First-principles data

PET-OMat-S (machine-learned potential) predicts that MoCoCuAl$_6$ (I4mm, tetragonal) has a lowest optical phonon at the zone centre (negative if imaginary) of 101.2 cm⁻¹.
revPBE gives L12 Pt$_3$In (Pm-3m, cubic) (-0.8% biaxial strain in the (111) plane) (remark: doubtful: it includes the strain energy of another functional's geometry) an energy relative to the unstrained cell of 12.99 meV/atom.
TPSS gives TaNbN$_2$ (P-6m2, hexagonal) (+1.5% uniaxial strain along [11-20]) a density of states within about 0.2 eV of the Fermi level of 0.066 states/eV per atom.
HSE06@PBE gives 2H-AgAlO$_2$ (+1.5% biaxial strain in the (0001) plane) a theoretical smallest direct gap of 4.317 eV.